Computed values

When gaseous Sc(GeH2Br)Br2 is calculated with ωB97X-D3(BJ), the μ is 2.49 D. When interstitial H near the interface of pseudomorphic In0.5Ga0.5P on GaAs(001) (4.2 Å into the GaAs from interface 1, bonded to 1 As + 1 Ga at charge +1, bonded to 1 Ga at charge -1) is calculated with TASK (remark: one site in one model; the same calculation in HSE06 missed its lab check), the effective correlation energy U (negative for negative-U behavior), charge state 0 is -0.82 eV. When a recoiling Si atom in hexagonal silicon carbide (SiC) (P63mc, hexagonal) (4H polytype, on one of the polytype's inequivalent sites, bonded to 4 C, 192-atom cell at 0 K, kicked along [1 -0.61 -0.39 0.7], 33° from pointing at a bonded neighbour, on a line that passes 0.7 Å from the Si atom 3.0 Å ahead, one trajectory after a recoil of 81 eV) is calculated with r²SCAN molecular dynamics, the displacement of the primary knock-on atom from its lattice site at 3.35 fs is 0.77 angstrom, the displacement of the primary knock-on atom from its lattice site at 4.82 fs is 1.09 angstrom, the displacement of the primary knock-on atom from its lattice site at 7.48 fs is 1.61 angstrom, the displacement of the primary knock-on atom from its lattice site at 11.1 fs is 2.17 angstrom, the displacement of the primary knock-on atom from its lattice site at 16.73 fs is 2.67 angstrom and the displacement of the primary knock-on atom from its lattice site at 24.83 fs is 2.98 angstrom. We ran HSE on the point defect W_i in luzonite Ga3AlAs4 (an ordered alloy) (remark: a lower state may be missing; a further charge may be stable; this method missed its lab check) and found that its minimum stable charge state is 0.00 e. We ran HSE06 on r²SCAN geometries on an O atom (bonded to 2 In, 1 Ga and 1 Zn at 1.89 to 2.28 Å) in a-InGaZnO (In:Ga:Zn = 3:1:1) (defect-free, quenched sample 7) (remark: such values missed their lab check; a learned potential made the glass) and found that its ¹⁷O C_Q is 2.46 MHz. We ran r²SCAN on the Si_Zr–Ta_Zr complex in monoclinic zirconium oxide (charge -1) (remark: such values missed their lab check, which had only other elements) and found that its initial-state shift in Zr 3d core-electron binding energy (ΔCEBE) from its perfect-crystal value, for a single atom 2.8 Å from the defect center is -0.11 eV, its initial-state shift in Zr 3d core-electron binding energy (ΔCEBE) from its perfect-crystal value, for a single atom 3.8 Å from the defect center is -0.10 eV, its initial-state shift in Zr 3d core-electron binding energy (ΔCEBE) from its perfect-crystal value, for a single atom 4.3 Å from the defect center is -0.37 eV and its initial-state shift in Zr 3d core-electron binding energy (ΔCEBE) from its perfect-crystal value, for a single atom 5.0 Å from the defect center is -0.32 eV. We ran r²SCAN on an interstitial H atom close to the interface between SiO2 and Si(001) (model no. 2) (1.2 Å into the Si from interface 1, bonded to 2 Si at charge +1, bonded to 1 O at charge -1) (remark: one site in one model; shallow levels aren't counted; the H stays a proton, with its electrons on the stack's own atoms) and found that its stable charge state at the Si VBM is 1 e and its stable charge q with the Fermi energy at the bottom of the Si conduction band is -1 e. We ran DD-PBE0 on HSE06 geometries on the Cl_O–Li_Ga complex in beta-gallia (charge 0, spin 1/2, on the Ga site with 4 O at a mean 1.84 Å and the O site with 3 Ga at a mean 1.91 Å, about C1 symmetry, nucleus: Ga with 6 O at 1.92 to 2.08 Å, 2.0 Å from the atom with the most spin) and found that its ⁶⁹Ga nuclear quadrupole coupling eQV_zz/h is 9.26 MHz and its ∫(ρ↑ − ρ↓) dV over the atom's Voronoi cell is -0.006 electrons. When the transition state of the gas-phase protolysis Pt(CH3)2CpI + HI → Pt(CH3)CpI2 + CH4 (singlet path, step 2 of 2) is calculated with ωB97X-D3(BJ), the imaginary frequency ν‡ (absolute value) is 108 cm-1, the internuclear distance R(Pt–H) of the additional bond between the two reactant fragments is 2.05 angstrom, the Pt-H MBO (additional reactant–reactant bond) is 0.18 and the overall charge on the first reactant's atoms by Hirshfeld (stockholder) partitioning is 0.59 e. We ran r²SCAN ΔSCF on a Mo atom (bonded to 1 F at 2.14 Å, 1 O at 2.22 Å and 8 Mo at 2.65 to 3.17 Å; bonded to the added F; in the electrode's outer plane) at interstitial F (1.7 Å into the amorphous SiO2 from the electrode's outer plane) in a stack of amorphous SiO2 sandwiched between Mo(110) electrodes with 1.8 additional O atoms/nm² (remark: atoms' shifts narrowly missed their lab check; one small model of the interface; the stack has a lower, rebuilt form) and found that its Mo 3d binding energy shift with respect to the same atom without the defect is 0.27 eV. We ran r²SCAN on a Zn atom (neighbours O at 1.92, 1.92 and 1.96 Å; nearest metal Ga at 2.66 Å; 2.22 Å from the defect) at an O vacancy holding one H (charge 0; as H on metal; the missing O was bonded to 2 In and 2 Zn; nearest metals In at 2.0 Å, Zn at 2.2 Å, Zn at 2.2 Å, In at 2.2 Å and Ga at 2.7 Å) in underdense amorphous InGaZnO4 of density 5.24 g/cm³ (remark: not checked against measurements; a learned potential made the glass; it may ionize in a larger cell; the isotropic part lacks core polarization; this form is never the stable one in HSE06) and found that its A_iso(⁶⁷Zn) is 157 MHz, its ⁶⁷Zn hyperfine principal value (smallest in magnitude) is 143 MHz, its principal value of A(⁶⁷Zn) with the second-largest magnitude is 155 MHz and its largest-magnitude principal value of the ⁶⁷Zn hyperfine tensor is 174 MHz. We ran GGA-PBEsol on the Hf_B–V_B complex in zinc blende boron nitride (in the lowest form on its migration path) (remark: not checked against measurements) and found that its lowest principal value of the elastic dipole tensor for q = -2, EF = E_VBM (positive = expansive) is 14.1 eV, its elastic dipole P_mid (intermediate eigenvalue, positive for outward expansion of the crystal), charge -2, EF = VBM is 44.6 eV and its highest principal component of the elastic dipole tensor, P_max (charge state -2, Fermi level at the valence band maximum, positive for expansion of the host) is 55.4 eV. We ran GGA-PBEsol on F impurity in the Σ17 (410)/[001] symmetrical tilt grain boundary of fcc Cu (one solute atom per 0.79 nm²) (remark: only its sign in r2SCAN was checked against measurements) and found that its change in ideal work of separation per segregant atom, Rice-Wang thermodynamic model, segregant at its most favourable site on either fracture surface (negative if embrittling) is -1.78 eV. We ran r²SCAN on an O vacancy with added 2 H near the interface of Hf0.5Zr0.5O2/SiO2 on Si(001) (0.1 Å into the amorphous Hf0.5Zr0.5O2 from interface 2, the first interface of SiO2 with Hf0.5Zr0.5O2) (remark: one site in one model; one charge is only metastable; includes a wider rearrangement of the stack; its depth differs with its charge; the same calculation in HSE06 missed its lab check) and found that its defect level (+2/+1) above EV of silicon is 1.56 eV and its defect level (+1/0) above EV of silicon is -1.57 eV. When an Pt atom occupying an Ti site in amorphous Ti42Si8N50 (mean over sites) is calculated with PBEsol on r²SCAN geometries (remark: not checked against measurements; a learned potential made the glass; some hops don't start from their lowest state; other atoms move most in some hops; some hops differ from the host atom's; only 2 sites gave a value; sites were chosen for an easy hop of the host's atom), the ΔQ relative to Ti self-diffusion (ΔEm − Eb, vacancy mechanism, Eb > 0 for attraction) is 0.03 eV. We ran RPBE//rev-vdW-DF2 on the reaction MoO2F2* → MoOF2* + O* on Mo(110) precovered with 10.7 NH per nm² (1.12 nm² cell) (remark: the layer rearranges into a higher form than its reference, and a lower one may exist; the barrier may be too high, as the path starts above the reactants' lowest state; the saddle has no imaginary mode on a rigid slab; the saddle is mainly another motion than the bond's breaking) and found that its activation energy from the adsorbed reactant is 0.68 eV.